Within r2SCAN+U, MoTeO6 (space group P21/c) is found to have a mass density of 5.49 g/cm³ and an E_compound − E_competing phases of 13 meV/atom.
Within r2SCAN, CaAs2O6 (space group C2/c) is found to have a mass density of 3.50 g/cm³, an E_compound − E_competing phases of 77 meV/atom and a cohesion energy of 4.62 eV/atom.
Within PBEsol, intermetallic Sc8Ag4Ga3Sn (space group Pm-3m) is found to have a mass density of 6.01 g/cm³, an E_compound − E_competing phases of 23 meV/atom and a density of states at the Fermi level of 0.87 per eV per atom.
Ir9O (iridium oxide) (space group Cmcm) was studied in r2SCAN, where its mass density equals 20.41 g/cm³, its E_compound − E_competing phases equals 208 meV/atom, its cohesion energy equals 6.63 eV/atom and its density of states at the Fermi level equals 0.95 per eV per atom.
Within r2SCAN, intermetallic Hf6MnRu5 (space group Immm) is found to have a mass density of 13.55 g/cm³, an E_compound − E_competing phases of 19 meV/atom, a cohesion energy of 6.80 eV/atom and a density of states at the Fermi level of 0.20 per eV per atom.
PtSn4Te2 (platinum tin telluride) (space group P-3m1) was studied in r2SCAN, where its mass density equals 7.77 g/cm³, its E_compound − E_competing phases equals 144 meV/atom, its cohesion energy equals 3.52 eV/atom and its density of states at the Fermi level equals 0.52 per eV per atom.
Within r2SCAN, MgMo3Se4 (magnesium molybdenum selenide) (space group P1) is found to have a mass density of 6.37 g/cm³, an E_compound − E_competing phases of 11 meV/atom and a cohesion energy of 4.37 eV/atom.
Mg9Sb2Te6 (space group P-42m) was studied in r2SCAN+rVV10, where its mass density equals 3.75 g/cm³, its E_compound − E_competing phases equals 82 meV/atom and its cohesion energy equals 2.96 eV/atom.